First-principles data

* PbSe (110) deposited on Si (110), coincidence cell 2: r2SCAN+rVV10 work of separation 1.23 J m-2, shortest nearest-neighbour distance across the interface 2.32 Å, interface dipole -0.942 eV
* CuSbS2 (001) deposited on Ca2ZnN2 (110): r2SCAN+rVV10 work of separation 0.804 J m-2, shortest nearest-neighbour distance across the interface 1.84 Å, interface dipole 1.36 eV
* Pt (111) deposited on Cr (111): r2SCAN+rVV10 work of separation 4.89 J m-2, shortest nearest-neighbour distance across the interface 2.46 Å, contact potential across the interface 2.09 eV
* F-43m LiZnP(110) on I4/mmm Pr2O2Te(103): r2SCAN+rVV10 work of separation 0.822 J m-2, shortest nearest-neighbour distance across the interface 1.84 Å, interface dipole 0.442 eV
* AcBr3 (10-10) deposited on hexagonal MoTe2 (0001): r2SCAN+rVV10 work of separation 0.167 J m-2, shortest nearest-neighbour distance across the interface 3.52 Å, interface dipole -0.0147 eV
* interface between Sr (001) and C-terminated WC (0001): r2SCAN+rVV10 work of separation 3.08 J m-2, interfacial work of adhesion (bounded above by 2γ of the metal) 0.837 J m-2, contact angle (CA) 0 deg, interlayer distance at the interface 1.85 Å
* NiAl (110) deposited on AgAlS2 (103), coincidence cell 2: r2SCAN+rVV10 (remark: this method failed a lab check: work of separation) work of separation 1.30 J m-2
* interface between Pt (111) and LiYF4 (112): r2SCAN+rVV10 (remark: this method failed a lab check: a work of adhesion's change between two substrates) work of separation 0.490 J m-2, interfacial work of adhesion (bounded above by 2γ of the metal) 0.491 J m-2, contact angle (CA) 140 deg
* P-3m1 HfS2(0001) on Fm-3m HfO2(111): r2SCAN+rVV10 work of separation 0.443 J m-2, shortest nearest-neighbour distance across the interface 3.27 Å, interface dipole -0.590 eV
* Pnma PdSi(101) on P4/nmm Ta2Se(001): r2SCAN+rVV10 work of separation 0.781 J m-2, shortest nearest-neighbour distance across the interface 2.68 Å, contact potential across the interface 1.12 eV
* Co2Al9 (101) deposited on Ir4Si5 (100): r2SCAN+rVV10 work of separation 3.26 J m-2, shortest nearest-neighbour distance across the interface 2.19 Å, contact potential across the interface -0.513 eV
* V2C (110) deposited on Ag (110): r2SCAN+rVV10 work of separation 3.48 J m-2, shortest nearest-neighbour distance across the interface 2.67 Å, contact potential across the interface -0.485 eV